DFT results

At the r²SCAN+rVV10//rev-vdW-DF2 level, RuOF4 adsorbed on Ru(0001) precovered with 13.8 Al per nm² (1.02 nm² cell) (remark: the same calculation in rev-vdW-DF2 missed its lab check on clean surfaces; an adsorbed state may be short-lived; it may split as it lands) shows an adsorption energy (negative values indicate binding) of -8.73 eV and a coverage-induced change in adsorption energy from the clean surface (positive if weaker) of -3.33 eV.

According to optB88-vdW//rev-vdW-DF2, RuCp2 adsorbed on Al-terminated RuAl(100) precovered with 2.5 (Cp) per nm² (1.61 nm² surface supercell) (remark: the same calculation in rev-vdW-DF2 missed its lab check on clean surfaces) has an adsorption energy (negative values indicate binding) of -0.82 eV and a coverage-induced change in adsorption energy from the clean surface (positive if weaker) of -0.20 eV.

According to r²SCAN+rVV10//rev-vdW-DF2, SiH3CH3 adsorbed on Co/Si-terminated CoSi(100) precovered with 8.5 Cl per nm² (1.17 nm² cell) (remark: the same calculation in rev-vdW-DF2 missed its lab check on clean surfaces; the surface itself rearranges; the slab's lower magnetic state isn't used) has an adsorption energy (negative values indicate binding) of -0.28 eV.

According to optB88-vdW//rev-vdW-DF2, RhF6 on Al/Rh-terminated RhAl(110) with 4.0 preadsorbed C2H5 per nm² (1.01 nm² surface supercell) (remark: the same calculation in rev-vdW-DF2 missed its lab check on clean surfaces; the layer rearranges into a higher form than its reference, and a lower one may exist; an adsorbed state may be short-lived; it may split as it lands) has an adsorption energy (negative values indicate binding) of -7.18 eV.

At the ωB97M-V//r²SCAN+rVV10 level, N2H4 adsorbed on α-cristobalite SiO2(101) with 4.9 F per nm² (coverage 0.61 per nm², intact) (remark: not checked against measurements) shows an E_ads (negative for stable adsorption) of -0.54 eV.

At the rev-vdW-DF2 level, MoBr4 on CO-precovered Mo(110) (10.7 CO/nm²) (1.12 nm² surface supercell) (remark: this method missed its lab check on clean surfaces; it may split as it lands; a ligand has nearly left the adsorbed molecule) shows an adsorption energy (negative values indicate binding) of -1.87 eV.

At the RPBE-D3//r²SCAN+rVV10 level, SiHMe3 adsorbed on bare GaN(10-10) (molecularly adsorbed at 1.01 per nm²) (remark: not checked against measurements; at best metastable, as a reacted form is lower in r2SCAN+rVV10) shows an E_ads (negative for stable adsorption) of -0.80 eV.

According to RPBE-D3//r²SCAN+rVV10, Cl2 on m-HfO2(-111) bearing 2.3 singly coordinated OH, 2.3 bridging OH and 2.3 molecular H2O per nm² (molecularly adsorbed at 0.76 per nm²) (remark: not checked against measurements) has an E_ads (negative for stable adsorption) of -0.53 eV.

At the optB88-vdW//rev-vdW-DF2 level, RhCl3 on CH3-precovered Rh(111) (7.0 CH3/nm²) (1.01 nm² surface supercell) (remark: the same calculation in rev-vdW-DF2 missed its lab check on clean surfaces) shows an adsorption energy (negative values indicate binding) of -3.72 eV.

At the optB88-vdW//rev-vdW-DF2 level, Ni(dmap)2 adsorbed on Ni/Si-terminated NiSi(111) precovered with 3.9 CH3 per nm² (1.54 nm² cell, dmap: 1-dimethylamino-2-propoxide) (remark: the same calculation in rev-vdW-DF2 missed its lab check on clean surfaces; a bond is so stretched that an adsorbate may be little more than its pieces) shows an adsorption energy (negative values indicate binding) of -2.86 eV.

At the RPBE-D3//r²SCAN+rVV10 level, the β-Si3N4(10-10) surface bearing 4.5 NH2 and 4.5 NH per nm², with adsorbed WF6 (molecularly adsorbed at 0.76 per nm²) (remark: not checked against measurements; a bond of the surface opens) shows an E_ads (negative for stable adsorption) of -0.82 eV.

At the optB88-vdW//rev-vdW-DF2 level, Zn(C2H5)2 adsorbed on Ir(111) precovered with 4.8 C2H5 per nm² (1.03 nm² cell) (remark: the same calculation in rev-vdW-DF2 missed its lab check on clean surfaces; it may split as it lands) shows an adsorption energy (negative values indicate binding) of -0.74 eV.